r2SCAN run on C-type yttrium sesquioxide, Si-F pair (Si_Y–F_O), charge +2, C1 symmetry, local vibrational mode: the 3rd highest of 4, mainly a stretch of O-Si finished: KE(O)/KE(mode) for O at 1.69 Å from defect Si (maximum over 3 such atoms) = 0.53, fractional contribution of the defect's silicon atom to the kinetic energy of the mode = 0.35, mode kinetic energy fraction on O at 1.69 Å from the defect Si atom (2nd highest value among 3 such neighbors) = 0.02, fraction of the mode's kinetic energy on an O atom 1.69 Å from the defect's Si (3rd largest fraction among 3 such atoms) = 0.02, angle between ⟨110⟩ and the displacement of the defect Si atom = 19 degrees
r2SCAN run on wurtzite GaN (P63mc), B on Ga's site next to Li on Ga's site, charge -1, C1 symmetry, local vibrational mode: the highest of 9 (remark: may lie within the host's longitudinal optical band) finished: fractional contribution of the defect's boron atom to the kinetic energy of the mode = 0.47, squared amplitude of the normalised mass-weighted eigenvector on one N atom at a distance of 1.60 Å from the defect B = 0.13, squared amplitude of the normalised mass-weighted eigenvector on one N atom at a distance of 1.66 Å from the defect B = 0.08, squared amplitude of the normalised mass-weighted eigenvector on one N atom at a distance of 1.67 Å from the defect B = 0.08, squared amplitude of the normalised mass-weighted eigenvector on one N atom at a distance of 1.65 Å from the defect B = 0.07, tilt of the defect B atom's oscillation direction away from the c-axis = 67 degrees
r2SCAN run on 4H-carborundum, Sc-B pair (Sc_Si–B_Si), 4H polytype, charge -1, Cs symmetry, local vibrational mode: the 2nd highest of 4, mostly of atoms other than the defect's B, in a phonon gap finished: mode kinetic energy fraction on the top contributor of 3 nearby C atoms = 0.22, squared amplitude of the normalized mass-weighted eigenvector on a C atom 1.69 Å from the defect B = 0.17, mode kinetic energy fraction on the 2nd-largest contributor of 3 nearby C atoms = 0.11, squared amplitude of the normalized mass-weighted eigenvector on a C atom 1.84 Å from the defect B = 0.07, squared amplitude of the normalised mass-weighted eigenvector on a C atom 1.74 Å from the defect B, larger of 2 such values = 0.05, squared amplitude of the normalized mass-weighted eigenvector on a nearby C atom (3rd largest value among 3 such atoms) = 0.04
r2SCAN run on hexagonal germanium(IV) oxide, Si-Si pair (Si_Ge–Si_Ge), charge 0, C1 symmetry, local vibrational mode: the 9th highest of 16, in a phonon gap finished: fractional contribution to the mode's kinetic energy from the defect's other silicon atom = 0.29, KE(O)/KE(mode) for O at 1.63 Å from defect Si (maximum over 3 such atoms) = 0.21, mode kinetic energy fraction on O at 1.63 Å from the defect Si atom (2nd highest value among 3 such neighbors) = 0.09, normalised kinetic energy distribution (KED) weight of the Ge atom contributing more to the mode out of 2 nearby = 0.07, mode kinetic energy fraction on one of the two defect Si atoms = 0.07, mode kinetic energy fraction on the smaller contributor of 2 nearby Ge atoms = 0.05
r2SCAN run on α-Al2O3 (R-3c), C on Al's site next to F on O's site, charge +3, C1 symmetry, local vibrational mode: the 2nd highest of 3 finished: fractional contribution of the defect's carbon atom to the kinetic energy of the mode = 0.75, KE(O)/KE(mode) for O at 1.30 Å from defect C (maximum over 3 such atoms) = 0.14, mode kinetic energy fraction on O at 1.30 Å from the defect C atom (2nd highest value among 3 such neighbors) = 0.06, fraction of the mode's kinetic energy on an O atom 1.30 Å from the defect's C (3rd largest fraction among 3 such atoms) = 0.03, tilt of the defect C atom's oscillation direction away from the c-axis = 88 degrees
r2SCAN run on CuAu-type In0.5Ga0.5As, H-H pair (H_i–H_i), In and Ga in alternate (001) planes (the real alloy is mostly random), charge 0, Cs symmetry, local vibrational mode: the highest of 4, mainly a stretch of H-H finished: mode kinetic energy fraction on one of the two defect H atoms = 0.50, fractional contribution to the mode's kinetic energy from the defect's other hydrogen atom = 0.50, angle of the mode eigenvector to the crystallographic c axis at one of the defect's two hydrogen atoms = 22 degrees
r2SCAN run on 2H-MoS2 (P63/mmc), C on S's site next to C on S's site, 2H polytype, at the measured lattice, charge -1, D3h symmetry, local vibrational mode: the highest of 5, shared by the defect's C and C finished: mode kinetic energy fraction on one of the two defect C atoms = 0.47, fractional contribution to the mode's kinetic energy from the defect's other carbon atom = 0.47, squared amplitude of the normalized mass-weighted eigenvector on a Mo atom 2.03 Å from the defect C = 0.03, angle of the mode eigenvector to the crystallographic c axis at one of the defect's two carbon atoms = 5 degrees
r2SCAN run on tungstenite (tungsten(IV) sulfide) (P63/mmc), H-Ta pair (H_i–Ta_W), 2H polytype, at the measured lattice, charge 0, C2v symmetry, local vibrational mode: the 3rd highest of 4 finished: fractional contribution of the defect's hydrogen atom to the kinetic energy of the mode = 0.96, tilt of the defect H atom's oscillation direction away from the c-axis = 0 degrees
r2SCAN run on 2H-tungsten(IV) selenide (P63/mmc), H-O pair (H_i–O_Se), 2H polytype, at the measured lattice, charge +1, C3v symmetry, local vibrational mode: the 2nd highest of 4, a bend or wag of H across its bond to O, 2-fold degenerate finished: fractional contribution of the defect's hydrogen atom to the kinetic energy of the mode = 0.88, fractional contribution of the defect's oxygen atom to the kinetic energy of the mode = 0.12
r2SCAN run on zinc blende indium monophosphide (F-43m), H-B pair (H_i–B_In), charge +1, C3v symmetry, local vibrational mode: the 8th highest of 10, in a phonon gap finished: maximum kinetic energy distribution (KED) fraction among the 3 phosphorus atoms 1.97 Å from the defect's boron = 0.23, 2nd largest fractional contribution to the mode kinetic energy among the 3 P neighbours 1.97 Å away from the B of the defect = 0.18, squared amplitude of the normalised mass-weighted eigenvector on a P atom 1.97 Å from the defect B, 3rd largest of 3 such values = 0.15, fractional contribution of the defect's boron atom to the kinetic energy of the mode = 0.14, squared amplitude of the normalized mass-weighted eigenvector on a P atom 1.42 Å from the defect H = 0.09
r2SCAN run on hexagonal La2O3 (P-3m1), N on O's site, charge -1, at a 4-fold site of O, C3v symmetry, local vibrational mode: the only one, 2-fold degenerate (remark: may lie within the host's longitudinal optical band) finished: fractional contribution of the defect's nitrogen atom to the kinetic energy of the mode = 0.57
r2SCAN run on zincite (zinc monoxide), Li-Li pair (Li_i–Li_Zn), charge 0, Cs symmetry, local vibrational mode: the 7th highest of 8, in a phonon gap (remark: the structure may be metastable in r2SCAN) finished: mode kinetic energy fraction on O at 1.95 Å from the defect Li atom (higher value of 2 such neighbors) = 0.04, fractional contribution to the mode's kinetic energy from the defect lithium atom whose nearest oxygen neighbour is further away = 0.03, fraction of the mode's kinetic energy on an O atom 1.95 Å from the defect's Li (smaller fraction of 2 such atoms) = 0.03
r2SCAN run on zinc-blende SiGe (F-43m), P on Ge's site, an ordered alloy, charge +1, Td symmetry, local vibrational mode: the 2nd highest of 2, degenerate, in a phonon gap finished: fractional contribution of the defect's phosphorus atom to the kinetic energy of the mode = 0.19, normalised kinetic energy distribution (KED) weight of the Ge atom contributing more to the mode out of 2 nearby = 0.07, mode kinetic energy fraction on the smaller contributor of 2 nearby Ge atoms = 0.07, maximum kinetic energy distribution (KED) fraction among the 3 silicon atoms 2.36 Å from the defect's phosphorus = 0.07, 2nd largest fractional contribution to the mode kinetic energy among the 3 Si neighbours 2.36 Å away from the P of the defect = 0.03, squared amplitude of the normalised mass-weighted eigenvector on a Si atom 2.36 Å from the defect P, 3rd largest of 3 such values = 0.02
r2SCAN run on diamond-cubic Ge (Fd-3m), P on Ge's site next to P on Ge's site, at the measured lattice, charge 0, D3d symmetry, local vibrational mode: the highest of 2, shared by the defect's P and P, 2-fold degenerate (remark: the cell may be too small; may depend on the cell's size and k-points) finished: mode kinetic energy fraction on one of the two defect P atoms = 0.41, fractional contribution to the mode's kinetic energy from the defect's other phosphorus atom = 0.35, maximum kinetic energy distribution (KED) fraction among the 6 germanium atoms 2.35 Å from the defect's phosphorus = 0.04, 2nd largest fractional contribution to the mode kinetic energy among the 6 Ge neighbours 2.35 Å away from the P of the defect = 0.04, squared amplitude of the normalised mass-weighted eigenvector on a Ge atom 2.35 Å from the defect P, 3rd largest of 6 such values = 0.04, fraction of the mode's kinetic energy on a Ge atom 2.35 Å from the defect's P atom (4th largest fraction among 6 such atoms) = 0.03
r2SCAN run on diamond (carbon), H-S pair (H_i–S_C), charge -1, Cs symmetry, local vibrational mode: the highest of 3, mainly a stretch of S-H finished: fractional contribution of the defect's hydrogen atom to the kinetic energy of the mode = 0.98, squared amplitude of the normalised mass-weighted eigenvector on one S atom at a distance of 1.28 Å from the defect H = 0.02, angle between ⟨111⟩ and the displacement of the defect H atom = 0 degrees